We ran DFT-HSE06 on Si on Ga's site next to a vacancy of Ga in zinc-blende GaAs (F-43m) (charge 0, spin 1, about C1 symmetry, nucleus: As with 3 Ga at 2.43 to 2.46 Å, 3.66 Å from the atom with the most spin) (remark: the ground state is unsure; rough, as it's sensitive to the k-mesh; the isotropic part lacks core polarization; in a test radical the isotropic part was over 25% off the all-electron value) and found that its isotropic hyperfine coupling to arsenic-75 is 149 MHz and its b(⁷⁵As) (anisotropic hf term, A∥ = a + 2b) is 14.1 MHz.